First-principles data

## wurtzite GaN [P63mc], Li on Ga's site next to P on N's site, charge -1, spin 1/2, about C3v symmetry, nucleus: Ga with 4 N at 1.90 to 1.97 Å and 1 Li at 2.69 Å, 4.7 Å from the atom with the most spin, mean of 3 alike
HSE06 results
remark: the isotropic part lacks core polarization
gallium-69 hyperfine parameter along the principal axis of weakest coupling: -4.15 MHz
⁶⁹Ga A-tensor eigenvalue of intermediate magnitude: -4.39 MHz
largest-magnitude principal value of the ⁶⁹Ga hyperfine tensor: 4.92 MHz